When ordered Hf₀.₅Zr₀.₅N [C2/m] is calculated with MACE-MPA-0 (machine-learned potential) (remark: without LO-TO splitting), the highest-frequency Γ mode without LO–TO splitting is 477 cm^-1. When Sn₂ReTaS₈ [Pmm2] is calculated with PBE+D3(BJ), the formation energy from the elements is -0.5 eV atom⁻¹.